Simulation summary

Sc3Rh5B2 [P4/mbm] / r2SCAN / theoretical density: 8.08 g/cc / decomposition energy (negative if stable): -53 meV atom⁻¹ / atomization energy per atom: 6.11 eV/atom / DOS(EF): 0.36 per eV per atom